Calculated properties

formula; symmetry; system; functional; remark; ¹⁷⁷Hf A-tensor eigenvalue of smallest magnitude [MHz]; ¹⁷⁷Hf A-tensor eigenvalue of intermediate magnitude [MHz]; largest-magnitude principal value of the ¹⁷⁷Hf hyperfine tensor [MHz]
HfO2; Pca21; Ti on Hf's site next to Y on Hf's site, charge 0, spin 1/2, about C1 symmetry, nucleus: Hf with 7 O at 2.03 to 2.25 Å, 2.25 Å from the atom with the most spin; HSE06; "hardly checked against measurements for such a metal; a lower, rearranged state exists; the electron may be partly the host's own; the isotropic part lacks core polarization"; -9.50; -10.0; -10.4